First-principles data

At the r²SCAN level, GdPd2Si2 (space group I4/mmm) shows an energy required to release solid Gd of 2.72 eV per atom.